First-principles data

| formula | system | functional | remark | ¹⁷O quadrupole coupling constant (C_Q) [MHz] | electric field gradient asymmetry parameter |
|---|---|---|---|---|---|
| amorphous Ga-Zn-O with Ga:Zn = 1:1 | O atom (bonded to 2 Ga and 2 Zn; to 2 Ga and 1 Zn without the defect; 3.11 Å from the defect) at interstitial H (charge -1; as a hydroxyl; nearest metals Zn at 2.2 Å, Zn at 2.4 Å, Ga at 2.5 Å, Ga at 3.0 Å and Ga at 3.0 Å) | r2SCAN | such values missed their lab check; a learned potential made the glass; metals trap two of the electrons; includes a lasting rearrangement of the glass | -3.16 | 0.48 |